1. InGaAl2N4 [Amm2], As substituting for N (next to 2 Al and 2 Ga), 1 in 32: DFT (LDA) (remark: doubtful: it includes the strain energy of another functional's geometry) energy of substitution 3.0 eV
2. Sr2SnO4 [P42/ncm], Ge substituting for Sn, 1 in 4: SevenNet-l3i5+D3(BJ) (machine-learned potential) energy of substitution -0.1 eV
3. cubic Ba1 Ca1 Fe1 O6 Sr1 [F-43m], Sc-for-Ca substitution (Sc(Ca)), 1 out of 4: DFT-HSE06 (remark: doubtful: it includes the strain energy of another functional's geometry) energy of substitution -4.7 eV
4. hexagonal C1 Sn3 Zr5 [P6_3/mcm], Pb-for-Sn substitution (Pb(Sn)), 1 out of 12: DFT-PBEsol energy of substitution 0.8 eV
5. hexagonal WN [P-6m2], Ti-for-W substitution (Ti(W)), 1 out of 18: MACE-MPA-0 (machine-learned potential) energy of substitution -2.9 eV
6. palmierite-type Ba3Nb2O8, Ir-for-Nb substitution (Ir(Nb)), 1 out of 4: DFT-r2SCAN energy of substitution 9.4 eV
7. trigonal Ag1 Al5 [P3m1], Cd-for-Al substitution (Cd(Al)) (site 6 of 10), 1 out of 40: DFT-PBEsol energy of substitution 0.6 eV
8. monoclinic Ga2S3 [Cc], Bi substituting for S (site 2 of 3), 1 in 18: PET-OMat-S (machine-learned potential) energy of substitution 2.0 eV